Computed values

According to r²SCAN+rVV10 with the gap of HSE06, with independent particles, Cd$_{4}$Se$_{3}$S (space group Pmn2$_{1}$, #31) (gap: HSE06, wavelength: 248, period: 100, width: 30, height: 240) has a 248 nm refractive index (RI) of the film of 2.89 and a film k at 248 nm of 1.29.

According to r²SCAN, with independent particles, TcCr$_{8}$ (space group R-3, #148) (gap: HSE06, wavelength: 248, period: 100, width: 30, height: 150) has a 248 nm refractive index (RI) of the film of 1.63 and a film k at 248 nm of 3.52.

At the r²SCAN with the gap of HSE06, with independent particles level, SnCrCuS$_{4}$ (space group P4$_{1}$22, #91) (gap: HSE06, wavelength: 248, period: 100, width: 30, height: 150) shows a 248 nm refractive index (RI) of the film of 2.52 and a film k at 248 nm of 1.27.

According to r²SCAN+rVV10 with the gap of G0W0 from r²SCAN, with independent particles, AlHg$_{2}$AgTe$_{4}$ (space group I-42m, #121) (gap: G0W0, wavelength: 248, period: 100, width: 30, height: 150) has a 248 nm refractive index (RI) of the film of 2.61 and a film k at 248 nm of 1.73.

According to r²SCAN+U with the gap of HSE06, with independent particles, Cu$_{2}$MgP$_{2}$O$_{8}$ (space group P2$_{1}$/c, #14) (gap: HSE06, wavelength: 248, period: 100, width: 30, height: 150) has a 248 nm refractive index (RI) of the film of 1.75 and a film k at 248 nm of 0.29.

At the r²SCAN, with independent particles level, BiTi$_{3}$ (space group Cmcm, #63) (gap: HSE06, wavelength: 248, period: 100, width: 30, height: 150) shows a 248 nm refractive index (RI) of the film of 2.34 and a film k at 248 nm of 2.61.

At the r²SCAN with the gap of G0W0 from r²SCAN, with independent particles level, mullite-type Al$_{4}$Bi$_{2}$O$_{9}$ (gap: G0W0, wavelength: 248, period: 100, width: 30, height: 150) shows a 248 nm refractive index (RI) of the film of 2.19 and a film k at 248 nm of 0.00.

According to r²SCAN+rVV10 with the gap of VASP's G0W0 from r²SCAN, with independent particles, CuBa$_{2}$O$_{3}$ (space group Immm, #71) (gap: G0W0, wavelength: 248, period: 100, width: 30, height: 150) has a 248 nm refractive index (RI) of the film of 2.26 and a film k at 248 nm of 0.70.

According to r²SCAN with the gap of G0W0 from r²SCAN, with independent particles, Bi2MgSnO6 (space group R3) (gap: G0W0, wavelength: 248, period: 100, width: 30, height: 150) has a 248 nm refractive index (RI) of the film of 3.10 and a film k at 248 nm of 0.33.

At the r²SCAN, with independent particles level, Ir$_{3}$Ba$_{2}$O$_{8}$ (space group R-3m, #166) (gap: HSE06, wavelength: 248, period: 100, width: 30, height: 150) shows a 248 nm refractive index (RI) of the film of 2.45 and a film k at 248 nm of 0.80.

According to r²SCAN, with independent particles, Ir$_{2}$Ba$_{3}$O$_{9}$ (space group R-3m, #166) (gap: own, wavelength: 248, period: 100, width: 30, height: 150) has a 248 nm refractive index (RI) of the film of 2.32 and a film k at 248 nm of 0.90.

According to r²SCAN with the gap of G0W0 from r²SCAN, with independent particles, zinc tellurite (space group Pbca, #61) (gap: G0W0, wavelength: 248, period: 100, width: 30, height: 150) has a 248 nm refractive index (RI) of the film of 2.30 and a film k at 248 nm of 0.00.